Computed values

[HSE06 on r²SCAN+rVV10 geometries] a free-standing (001) film of 6 cation layers cut from polar orthorhombic (Pca21) HfO2, polar axis c, with 2 HF taken up on each face per 26 Å² cell, faces named by its polarization as cut (remark: not checked against measurements; the film left that phase as it relaxed, and what it became depends on the search; rough, as the bare film leaves this phase): energy change from the bare film (per HF taken up, negative if favorable) = -1.990 eV
[HSE06 on r²SCAN+rVV10 geometries] unsupported (001) nanosheet comprising 6 cationic layers of orthorhombic Pca21-Hf0.5Zr0.5O2, c as the polar axis, Hf layers alternating with Zr layers, 26 Å² surface cell with 3 H2O added to each side and 1 H⁺ removed from the positive side and placed on the negative side (remark: not checked against measurements; rough, as the bare film leaves this phase): energy change from the bare film (per cell, taking up H2O, negative if favorable) = -5.929 eV
[PBEsol on r²SCAN+rVV10 geometries] unsupported (011) nanosheet comprising 8 cationic layers of orthorhombic Pbcn-ZrO2, Miller indices referred to a 5.0 × 5.6 × 5.2 Å cell, 3 H2O adsorbed per 38 Å² surface cell on each side (remark: the same calculation in r2SCAN+rVV10 missed its lab check; the Pbcn crystal isn't quite a minimum; rough, as the bare film leaves this phase): energy change from the bare film (per H2O taken up, negative if favorable) = -1.288 eV